Computed values

At the LC-ωPBE level, AuIn3As2Te2 in P-4m2 shows a cell volume per atom of 29.1 Å3/atom. At the rVV10 level, AsTe2 in C2/m (in the SbTe2 lattice) shows a theoretical bandgap of 0.00 eV. At the DFT-PBEsol level, ordered Ba0.5Sr0.5MgSi0.75Ge0.25 in I4mm (remark: without LO-TO splitting) shows a highest-frequency Γ mode without LO–TO splitting of 287 cm⁻¹. At the GAM level, ordered BeCd0.5Zn0.5Se2 in P3m1 shows a directionally averaged hole effective mass (harmonic mean) of 0.444 m_0, a Hill-averaged shear modulus GH of 26.18 GPa, a polycrystalline Young's modulus (Hill) of 67.08 GPa, a second-order elastic constant C11 of 82.69 GPa and a second-order elastic constant C12 of 34.56 GPa. According to DFT-HSE06, MgLaNi2Zn2 in P-3m1 (remark: without LO-TO splitting) has a highest-frequency Γ mode without LO–TO splitting of 263 cm⁻¹. According to DFT (LDA), KHf2N3 in P-3m1 has a CBM effective mass of 0.53 m_0. At the DFT-HSE06 level, ZrAlSe in P4/nmm (in the ZrGaSe lattice) shows a density of electronic states g(E) within roughly 0.2 eV on either side of the Fermi level of 0.284 states/eV per atom. At the DFT-HSE06 level, Mg5CdO6 in P-6m2 shows a mass density of 3.817 g/cm³, a nearest-neighbor distance averaged over all atoms of 2.059 Å, a length of lattice vector a of 3.580 Å, a cell length c of 12.94 Å and a mean distance d_avg of the 5 nearest atoms from the Cd site of 2.186 Å. At the DFT-r2SCAN level, RbCaSbI6 in P312 (+1.5% biaxial strain in the (0001) plane) shows a theoretical min. direct gap of 2.790 eV. According to GAM, Cs2KMoBrF5 in I4mm ((001) plane strained biaxially by +1.5%) has a net magnetic moment μ of 0.30 μB per atom. According to PET-OMAD-S (machine-learned potential), boron nitride in F-43m ([001] axis strained uniaxially by +3.6%) has a lowest zone-center optical phonon frequency (negative if imaginary) of 988.7 cm⁻¹. According to r2SCAN+D3(BJ), ordered BiSbSTe1.5Se0.5 in Cm has an average bond length from Te to its 3 closest atoms of 3.052 Å and an average bond length from Se to its 3 closest atoms of 2.828 Å. At the PET-OMAD-S (machine-learned potential) level, CsKLi2ZrSe4 in P2 shows a cell volume per atom of 29.7 Å3/atom. At the DFT-r2SCAN level, WPt2 in I4/mmm (in the TaPt2 lattice) shows a nearest-neighbor distance averaged over all atoms of 2.770 Å and a mean distance d_avg of the 10 nearest atoms from the W site of 2.782 Å. At the SevenNet-l3i5 (machine-learned potential) level, Hg4SSe2Te in Cmmm shows a lowest zone-center optical phonon frequency (negative if imaginary) of -90.25 cm⁻¹. According to B3LYP, NaLiTeO4 in I-4 ([110] axis strained uniaxially by +1.6%) (remark: without LO-TO splitting) has a highest-frequency Γ mode without LO–TO splitting of 786 cm⁻¹. According to rVV10, ordered TiTaSe0.75S0.25 in I4mm has a cell volume per atom of 18.8 Å3/atom. According to HSEsol, YInCO in R-3m has a theoretical bandgap of 1.24 eV. According to rSCAN, Ta8AlGaGe2 in P422 (remark: doubtful: it includes the strain energy of another functional's geometry) has an alloy formation enthalpy from the I422 parent compounds Ta4AlGe and Ta4GaGe of -0.192 meV/atom. According to SCAN+rVV10, TaO2H in R3m has a cell volume per atom of 9.6 Å3/atom. According to vdW-DF-cx, CaZn4S4Se in R3m has an enthalpy of formation of -1.03 eV/atom. According to DFT-PBEsol, Y3Ni2Cu in P4/mmm has an incompressibility of 88 GPa. At the vdW-DF3-opt2 level, NbRuIrCo in Pmmm shows a theoretical bandgap of 0.00 eV. At the WC level, MoPt2-type VPt2 shows a lowest zone-center optical phonon frequency (negative if imaginary) of 111.1 cm⁻¹.